Calculations on Hg4SeTe3 (space group P3m1) with r²SCAN yield a mass density of 7.688 g cm⁻³, a mean nearest-neighbour distance of 2.786 angstrom, an a-axis length of 4.582 angstrom, a unit-cell edge length c of 15.02 angstrom and a mean Hg–neighbor distance (4 nearest neighbors) of 2.810 angstrom.